{"compound": "wurtzite GaN", "space_group": "P6_3mc", "system": "Li_Ga–As_N pair, charge -1, spin 1/2, about C3v symmetry, nucleus: N with 4 Ga at 1.94 to 1.96 Å, 3.46 Å from the atom with the most spin, mean of 3 alike", "method": "r2SCAN on HSE06 geometries", "remark": "in a test radical the isotropic part was over 25% off the all-electron value", "isotropic ¹⁴N hyperfine coupling a [MHz]": 6.58, "axial ¹⁴N hyperfine coupling b (A∥ = a + 2b) [MHz]": 1.86}
{"compound": "wurtzite AlN", "system": "Na_Al defect, charge -1, spin 1/2, about Cs symmetry, nucleus: N with 4 Al at 1.88 to 1.90 Å, 2.83 Å from the atom with the most spin, mean of 2 alike", "method": "r2SCAN on HSE06 geometries", "remark": "in a test radical the isotropic part was over 25% off the all-electron value", "isotropic ¹⁴N hyperfine coupling a [MHz]": 4.43, "axial ¹⁴N hyperfine coupling b (A∥ = a + 2b) [MHz]": 2.94}
{"compound": "hexagonal BN", "system": "B_N–B_N pair, at the measured lattice, charge +1, spin 1/2, about Cs symmetry, nucleus: N with 3 B at 1.40 to 1.42 Å, 2.51 Å from the atom with the most spin", "method": "PBEsol on HSE06 geometries", "isotropic ¹⁴N hyperfine coupling a [MHz]": 1.61, "axial ¹⁴N hyperfine coupling b (A∥ = a + 2b) [MHz]": 4.71, "quadrupole coupling eQVzz/h of ¹⁴N [MHz]": 1.69, "net spin on the atom (in its Voronoi cell) [electrons]": 0.088}